Computed values

Calculations on SrLa2O4 in Cmcm with r2SCAN yield an average volume per atom of 17.4 Å3/atom.